Simulation summary

orthorhombic Rb3Ag2I5 (space group Immm, #71)
functional: HSEsol
computed minimum direct band gap: 3.370 eV

tetragonal GaVO4 (gallium vanadate) (space group I41/amd, #141), at p = 6 GPa
functional: PBE0+SOC
computed minimum direct band gap: 5.152 eV